DFT results

Hf3O8Zr in P-4m2, +1.2% biaxial strain in the (001) plane; MS2 (remark: doubtful); hole effective mass (harmonic mean over directions) 1.450 m_0